formula, symmetry, method, shortest interatomic distance involving Bi [Å]
La4CoBi2, P21/m, DFT (r2SCAN), 2.757